Calculated properties

DFT-HSE06 gives Sc2SiTe (No. 166) (biaxially strained by -1% in the (10-10) plane) an electronic density of states near the Fermi level (within about 0.2 eV) of 0.119 states/eV per atom, a total energy per atom referenced to zero strain of 2.010 meV/atom and an average in-plane normal stress (+ tensile, − compressive) of -1.407 GPa. HISS gives GaFeMg (No. 107) (remark: not the ground state; doubtful: it relaxed to a cell whose proportions differ from the given one's by over 8%) a mean atomic volume of 17 Å^3/atom.